Crystal  Symmetry  System  Theory  Remark  Result
Si2S3  R-3m  -  rVV10  doubtful: it relaxed to a cell whose proportions differ from the given one's by over 8%  volume 18.0 Å³ per atom
PdSn  #194  -  PET-OMat-S (machine-learned potential)  without LO-TO splitting  highest zone-center phonon frequency 201 cm⁻¹
Br₄Cl₂RbScZn  #5  -  GGA-PBEsol  doubtful  hole mass (harmonic mean over directions) 2.909 m_e
Ba₃La₄O₉  #146  -  MACE-MPA-0 (machine-learned potential)  -  shear modulus (Hill average) 29.90 GPa; Young's modulus (Hill average) 80.26 GPa; elastic constant C11 137.8 GPa; elastic constant C12 74.71 GPa; elastic constant C13 47.42 GPa; elastic constant C33 148.7 GPa
Cu₂Ir  #12  -  r2SCAN+rVV10  -  formation energy 0.18 eV per atom
Ga₅In₂Sb₇  #119  -  GGA-PBEsol  -  bulk modulus 48 GPa
AlBiS₂  #13  -  HSE06 hybrid DFT  -  calculated band gap 0.00 eV
Hf2TiSe6  R-3  -  MS-B86bl  doubtful: it includes the strain energy of another functional's geometry  formation energy -1.23 eV per atom
ordered BeTe₀.₇₅Se₀.₂₅  #38  (010)-plane biaxial strain: +1%  HISS  -  lowest optical phonon at the zone centre (negative if imaginary) 32.43 cm⁻¹
Li3PS3  R3m  -  SevenNet-l3i5 (machine-learned potential)  -  formation energy -0.90 eV per atom
Ni₅Ta  #216  -  GGA-PBEsol  -  lowest optical phonon at the zone centre (negative if imaginary) 99.30 cm⁻¹
BaBeCaSb₂  #36  -  PET-MAD-S 1.6+D3(BJ) (machine-learned potential)  -  lowest optical phonon at the zone centre (negative if imaginary) 57.70 cm⁻¹
AlB2-type ScB2  P6/mmm  +3% uniaxial strain along [0001]  DFT-LDA  -  density of states within about 0.2 eV of the Fermi level 0.331 states/eV per atom; mean Fermi velocity 5.889 10⁵ m/s; energy relative to the unstrained cell 9.885 meV/atom; uniaxial stress, positive in tension 10.77 GPa
ordered BiPTe₂I₁.₅Br₀.₅  #8  -  PET-OMat-S+D3(BJ) (machine-learned potential)  -  formation energy -0.30 eV per atom
B₂CRh₂Y  #139  -  GGA-PBEsol  -  volume 12.0 Å³ per atom
BaCaGeBi  Pmmm  on the lattice of BaCaSnBi  GGA-PBEsol  -  calculated band gap 0.00 eV